Computed values

1. La7Pt3 (P63mc, #186): r2SCAN width of the hyperbolic energy window 0.00 eV, chroma C* 15, CIELAB lightness 85, red–green coordinate a* -5, b* component in CIE L*a*b* color space 13, minimum plasma frequency over polarization directions 1.65 eV
2. TaNb6Al(221) surface (Pm-3, #200): r2SCAN WF 3.8 eV
3. Ba5O4 (I4/mmm): optB86b-vdW formation energy per atom -2.4 eV per atom
4. TiB2O5 (Amm2): r2SCANh (remark: without LO-TO splitting) highest optical phonon frequency at Γ 1432 cm⁻¹
5. CdTe3 (Cc, #9): r2SCAN+rVV10 shear modulus 15 GPa, Young modulus 37 GPa
6. TiTa2O4N2(100) surface (P-1, #2): r2SCAN γ_surf 1.5 J/m²
7. CuPdCl4 (Pbam, #55): r2SCAN+rVV10 formation energy per atom -0.7 eV per atom
8. Re7Ir (P-6m2, #187): r2SCAN mean atomic volume 15 Å³ per atom